formula	space group	system	functional	cell volume per atom [Å^3/atom]
LaYAl₂O₆	Imm2, no. 44	pressure: 12 GPa	r2SCAN	10.0